PBEsol predicts that As substituting for Se in Mg4SeTe3 (P-4m2) (1 in 4) has a cell spin magnetic moment of 1.001 μB and a highest spin moment of any atom of 0.287 μB.
HSEsol predicts that the (0001) surface plane of 4H-carbon (H-terminated 4.1 Å slab) has a computed E_gap of 3.88 eV. Experimentally, bulk C (diamond, Fd-3m) has a band gap of 5.4 eV (0 K).
PBE gives the (010) surface plane of ZrNiSi2 (Pmn2_1) (5.7 Å slab) a workfunction of 3.44 eV.
PBEsol predicts that Ga2Al2P3As (Pm) has an a of 6.745 Å, a b lattice parameter of 3.895 Å, a lattice parameter c of 12.91 Å, a mass per unit volume of 3.591 g cm⁻³, a ⟨dNN⟩ of 2.372 Å and an angle between the a and c axes of the conventional cell of 100.0 degrees.